Simulation summary

cubic YAg4In (F-43m, cubic); SCAN (remark: doubtful); electronic DOS in a window of about ±0.4 eV centered on the Fermi energy 0.104 states/eV per atom
rhombohedral Zr6CN3 (R3, rhombohedral), F_N (site 1 of 3), substituted fraction x = 1/9; DFT (r2SCAN); electronic DOS in a window of about ±0.4 eV centered on the Fermi energy 0.492 states/eV per atom